Calculated properties

According to PBEsol, rhombohedral FePO3 (#160) has a lattice constant a of 5.434 Å, a lattice constant c of 7.355 Å, a density of 3.571 g/cm³, a mean distance to the nearest neighbour of 1.706 Å, a shortest distance from Fe to its first shell of neighbours of 1.900 Å and a longest distance from Fe to its first shell of neighbours of 1.900 Å. At the PBE level, rhombohedral Ti4MoN5 (#166) (-1% biaxial strain parallel to (0001)) shows a lattice constant a of 2.966 Å, a lattice constant c of 37.70 Å, a density of 6.199 g/cm³, a mean distance to the nearest neighbour of 2.113 Å, a shortest distance from Ti to its first shell of neighbours of 2.095 Å and a longest distance from Ti to its first shell of neighbours of 2.121 Å. At the PBEsol level, trigonal InGaPAs (#156) (-1.2% biaxial strain parallel to (0001)) shows a lattice constant a of 4.008 Å, a lattice constant c of 6.782 Å, a density of 5.113 g/cm³, a mean distance to the nearest neighbour of 2.459 Å, a shortest distance from As to its first shell of neighbours of 2.446 Å and a longest distance from As to its first shell of neighbours of 2.551 Å. At the PBE level, hexagonal Lu3Ni11B4 (#191) shows a lattice constant a of 4.905 Å and a lattice constant c of 10.06 Å. According to r2SCAN, ThRh2 (P63/mmc) (at 3 GPa) has a lattice constant a of 4.678 Å, a lattice constant c of 5.881 Å, a density of 13.04 g/cm³, a mean distance to the nearest neighbour of 2.781 Å, a shortest distance from Rh to its first shell of neighbours of 2.701 Å and a longest distance from Rh to its first shell of neighbours of 3.075 Å. In the lab, ThRh2 (Ni2In type, P63/mmc) at ambient pressure shows a = 4.629, c = 5.849 Å. At the PBEsol level, trigonal YScInN3 (#156) shows a lattice constant a of 3.322 Å, a lattice constant c of 7.950 Å, a density of 6.353 g/cm³ and a mean distance to the nearest neighbour of 2.307 Å. According to PBE+D3(BJ), trigonal WVS4 (#164) (+2% biaxial strain parallel to (0001)) has a lattice constant a of 3.209 Å, a lattice constant c of 23.52 Å, a density of 5.747 g/cm³, a mean distance to the nearest neighbour of 2.388 Å, a shortest distance from S to its first shell of neighbours of 2.357 Å and a longest distance from S to its first shell of neighbours of 2.418 Å. At the PBEsol level, monoclinic GaAl2B3N6 (#8) (ε_[100] = +3%, uniaxial) shows a lattice constant a of 10.89 Å, a lattice constant b of 2.812 Å, a lattice constant c of 6.802 Å, a density of 3.979 g/cm³, a mean distance to the nearest neighbour of 1.667 Å and a shortest distance from Ga to its first shell of neighbours of 1.848 Å. According to PBE, orthorhombic CoAl (cobalt aluminide) (#25) (ε_[001] = -2.25%, uniaxial) has a lattice constant a of 3.197 Å, a lattice constant b of 3.961 Å, a lattice constant c of 7.728 Å, a density of 5.831 g/cm³, a mean distance to the nearest neighbour of 2.438 Å and a shortest distance from Al to its first shell of neighbours of 2.391 Å. In experiments on unstrained CoAl (B2, Pm-3m), the density is 6.14 g/cm³ (from lattice parameters). At the PBEsol level, orthorhombic Cs2Pb2ClBr5 (#42) (-2.4% biaxial strain parallel to (010)) shows a lattice constant a of 10.90 Å, a lattice constant b of 12.04 Å, a lattice constant c of 11.21 Å, a density of 5.034 g/cm³, a mean distance to the nearest neighbour of 3.011 Å and a shortest distance from Br to its first shell of neighbours of 2.921 Å. At the PBEsol level, a two-dimensional structure of WMoTe4 (-1.5% in-plane uniaxial strain perpendicular to the shortest lattice vector) shows a lattice constant a of 3.505 Å, a lattice constant b of 5.961 Å, a mean distance to the nearest neighbour of 2.698 Å, a height between the outermost atoms of 3.631 Å, a shortest distance from W to its first shell of neighbours of 2.699 Å and a longest distance from W to its first shell of neighbours of 2.711 Å. According to r2SCAN, orthorhombic YSc3AlN5 (#44) has a lattice constant a of 3.163 Å, a lattice constant b of 4.590 Å, a lattice constant c of 15.89 Å, a density of 4.617 g/cm³, a mean distance to the nearest neighbour of 2.195 Å and a shortest distance from Y to its first shell of neighbours of 2.296 Å. According to PBE+D3(BJ), tetragonal CaHg2As2 (#139) has a lattice constant a of 4.066 Å, a lattice constant c of 15.16 Å, a density of 7.832 g/cm³ and a mean distance to the nearest neighbour of 2.734 Å. At the r2SCAN level, monoclinic Pb8S7Se (#10) (-1.5% biaxial strain parallel to (001)) shows a lattice constant a of 7.240 Å, a lattice constant b of 4.180 Å, a lattice constant c of 14.28 Å, a density of 7.647 g/cm³, a mean distance to the nearest neighbour of 2.974 Å and a shortest distance from S to its first shell of neighbours of 2.963 Å. According to PBE+D3(BJ), trigonal TaMoSe4 (#164) has a lattice constant a of 3.354 Å, a lattice constant c of 25.34 Å, a density of 7.978 g/cm³, a mean distance to the nearest neighbour of 2.562 Å, a shortest distance from Se to its first shell of neighbours of 2.542 Å and a longest distance from Se to its first shell of neighbours of 2.582 Å. According to PBE, La4PdNiO8 (C2/m) (remark: not the ground state) has a lattice constant a of 13.44 Å, a lattice constant b of 3.930 Å, a lattice constant c of 8.108 Å, a density of 6.689 g/cm³, a mean distance to the nearest neighbour of 2.145 Å and a β of the conventional cell of 100.1 °. According to rev-vdW-DF2, trigonal GaAlBN3 (#156) has a lattice constant a of 3.004 Å, a lattice constant c of 20.90 Å, a density of 3.040 g/cm³ and a mean distance to the nearest neighbour of 1.735 Å. At the PBEsol level, orthorhombic SnGe7 (#38) shows a lattice constant a of 4.099 Å, a lattice constant b of 8.196 Å, a lattice constant c of 11.61 Å, a density of 5.341 g/cm³, a mean distance to the nearest neighbour of 2.484 Å and a shortest distance from Sn to its first shell of neighbours of 2.575 Å. At the PBEsol level, rhombohedral InGaZnO4 (IGZO) (#160) (+2% biaxial strain parallel to (0001)) shows a lattice constant a of 3.381 Å, a lattice constant c of 25.25 Å, a density of 6.257 g/cm³, a mean distance to the nearest neighbour of 1.988 Å, a shortest distance from O to its first shell of neighbours of 1.931 Å and a longest distance from O to its first shell of neighbours of 2.214 Å. When InGaZnO4 (amorphous) is measured, the density is 5.9 g/cm³ (film, X-ray reflectivity). According to PBE, orthorhombic TbCoGa (#62) has a lattice constant a of 6.742 Å, a lattice constant b of 4.144 Å and a lattice constant c of 7.635 Å. According to PBEsol, rhombohedral KLiTa2O6 (#146) (at 9 gigapascals) has a lattice constant a of 5.370 Å, a lattice constant c of 13.63 Å, a density of 7.374 g/cm³, a mean distance to the nearest neighbour of 2.013 Å, a shortest distance from Ta to its first shell of neighbours of 1.920 Å and a longest distance from Ta to its first shell of neighbours of 2.019 Å. At the PBEsol level, tetragonal Sc2InAlN4 (#123) (ε_[001] = -1.5%, uniaxial) shows a lattice constant a of 3.156 Å, a lattice constant c of 8.762 Å, a density of 5.475 g/cm³, a mean distance to the nearest neighbour of 2.090 Å, a shortest distance from In to its first shell of neighbours of 2.232 Å and a longest distance from In to its first shell of neighbours of 2.377 Å. At the rev-vdW-DF2 level, trigonal Ge2SbGaTe5 (#156) (-1.2% biaxial strain parallel to (0001)) shows a lattice constant a of 4.144 Å, a lattice constant c of 16.99 Å, a density of 6.405 g/cm³, a mean distance to the nearest neighbour of 2.915 Å, a shortest distance from Ga to its first shell of neighbours of 2.767 Å and a longest distance from Ga to its first shell of neighbours of 3.086 Å. According to PBEsol, Mn2PtNi5 (Pmmm) (+2% uniaxial strain along [100]) has a lattice constant a of 3.648 Å, a lattice constant b of 3.568 Å, a lattice constant c of 7.073 Å, a density of 10.79 g/cm³, a mean distance to the nearest neighbour of 2.485 Å and a shortest distance from Pt to its first shell of neighbours of 2.551 Å. According to PBE, HfCu5 (F-43m) (at 10 GPa) has a lattice constant a of 6.751 Å, a density of 10.71 g/cm³ and a mean distance to the nearest neighbour of 2.516 Å. At the PBE level, HfZrTi2O8 (C222) shows a lattice constant a of 5.537 Å, a lattice constant b of 10.21 Å, a lattice constant c of 5.537 Å, a density of 5.238 g/cm³, a mean distance to the nearest neighbour of 1.998 Å and a shortest distance from Ti to its first shell of neighbours of 1.988 Å. According to PBEsol, tetragonal NaNbO2S (#123) (at 10 gigapascals) has a lattice constant a of 3.849 Å, a lattice constant c of 4.825 Å, a density of 4.181 g/cm³, a mean distance to the nearest neighbour of 2.181 Å, a shortest distance from Na to its first shell of neighbours of 2.721 Å and a longest distance from Na to its first shell of neighbours of 2.721 Å. At the PBE level, tetragonal Mn2FeNi (#123) shows a lattice constant a of 2.880 Å, a lattice constant c of 11.44 Å, a density of 7.859 g/cm³ and a mean distance to the nearest neighbour of 2.477 Å. At the PBEsol level, orthorhombic HfMoSi (#62) shows a lattice constant a of 6.902 Å, a lattice constant b of 3.457 Å, a lattice constant c of 8.131 Å, a density of 10.36 g/cm³ and a mean distance to the nearest neighbour of 2.565 Å. According to PBE, hexagonal FeCoSn2 (#191) has a lattice constant a of 5.286 Å, a lattice constant c of 8.712 Å, a density of 8.322 g/cm³, a mean distance to the nearest neighbour of 2.619 Å, a shortest distance from Fe to its first shell of neighbours of 2.643 Å and a longest distance from Fe to its first shell of neighbours of 2.717 Å. At the PBEsol level, wurtzite gallium(III) nitride (-0.5% biaxial strain parallel to (0001)) shows a lattice constant a of 3.166 Å, a lattice constant c of 5.196 Å, a density of 6.167 g/cm³, a mean distance to the nearest neighbour of 1.939 Å, a shortest distance from Ga to its first shell of neighbours of 1.939 Å and a longest distance from Ga to its first shell of neighbours of 1.950 Å. When unstrained GaN (P63mc) is measured, the density is 6.15 g/cm³ (298 K). When unstrained GaN (wurtzite, P63mc) is measured, a = 3.189, c = 5.185 Å (298 K). According to PBE, Ca2Pr3FeAl8 (R3m) has a lattice constant a of 5.655 Å and a lattice constant c of 34.38 Å.